Computed values

Ca5NbN5 (Cm) by r2SCAN -> ∂E_g/∂p -2.6 meV/GPa, calculated slope of E_g versus the natural logarithm of volume 0.24 eV, calculated volume deformation potential of the minimum direct band gap 0.47 eV, bulk modulus of elasticity 92.5 GPa